Simulation summary

According to HSE06 on r²SCAN+rVV10 geometries, Sn-doped rutile TiO₂ (1 Sn replacing Ti in 8 formula units) ((110) film clamped to the lattice of MoO2, space group Cm) (remark: not checked against measurements) has a calculated energy band gap of 3.7 eV.

At the r²SCAN+rVV10 level, the 180° domain wall parallel to (101̄0) in CuI (wurtzite, P6_3mc) (the zigzag inversion boundary IDB*, at +3% biaxial strain across the polar axis) (remark: not checked against measurements; small changes of the gap are unreliable) shows a calculated energy band gap (of a single domain, on the supercell's k-mesh) of 1.7 eV, a calculated energy band gap (with the walls, on the supercell's k-mesh) of 1.6 eV, a valence-band edge shift with respect to the single domain of -0.05 eV and a conduction band edge relative to a single domain's of -0.06 eV.

According to HSE06 on r²SCAN+rVV10 geometries, antipolar orthorhombic (Pbca) Hf₀.₅Zr₀.₅O₂ doped with 6.25 cat.% Ga, charge-compensated by oxygen vacancies on 1.56% of the O sites (clamped to the polar phase's (001) plane at +1% biaxial strain, in its own lowest orientation, one quasi-random Hf15Zr15Ga2O63 cell) (remark: not checked against measurements) has a calculated energy band gap (counting any defect levels) of 5.2 eV.

At the HSE06 on r²SCAN+rVV10 geometries level, HfO₂ (Pca2₁) doped with Ce at 9.38% of the cation sublattice (stress-free, one quasi-random Hf29Ce3O64 cell, uniform polarization reversal with the polar and spacer layers swapping roles) (remark: another path to the same state is lower) shows a calculated energy band gap (at the transition state) of 4.1 eV.